{"compound": "SnWO₅", "space_group": "I4mm", "method": "PBE", "remark": "doubtful", "hole mass (harmonic mean over directions) [m_e]": 1.610}